[r²SCAN] Ir2CrScSb2 in Pmn21: cell volume per atom = 19.8 Å3/atom
[r²SCAN] AgNa2P4O12 in C2/c: cell volume per atom = 13.7 Å3/atom
[r²SCAN] AlZn5Zr6 in Immm: cell volume per atom = 18.5 Å3/atom
[r²SCAN] Ce3Pt5Si in Imma: cell volume per atom = 20.0 Å3/atom